Calculated properties

substitutional N_O defect at the (010) 180° domain wall of Pca2_1 ZrO2, 4-coordinate O site, defect at (0.25, 0.25, 0.25) of the nonpolar prototype cell, charge state -1, one per 54 Å² of a wall that preserves the tetragonal pattern and polar-layer registry and moves with each O staying in its cation tetrahedron
functional: r2SCAN+rVV10
remark: not checked against measurements; uncorrected for its images' field, which can attract the wall
E_a for the wall step through the defect, easier direction: 0.275 eV
activation energy for the domain wall to step through the defect (harder direction): 0.276 eV
overall energy barrier for the domain wall to pass the defect, easier direction: 0.318 eV
maximum cumulative energy rise as the domain wall passes the defect, harder direction: 0.320 eV

H⁺ bonded to O at the (110) 180° domain wall in tetragonal PbTiO3, a and b constrained to SrTiO3 substrate values, total defect charge q = +1, defect at x, y, z = (0.5, 0.5, 0) in the non-polar parent phase cell, one per 91 Å² of wall area
functional: r2SCAN+rVV10
remark: not checked against measurements; uncorrected for its images' field, which can attract the wall
E_a for the wall step through the defect, easier direction: 0.045 eV
activation energy for the domain wall to step through the defect (harder direction): 0.047 eV
overall energy barrier for the domain wall to pass the defect, easier direction: 0.515 eV
maximum cumulative energy rise as the domain wall passes the defect, harder direction: 0.516 eV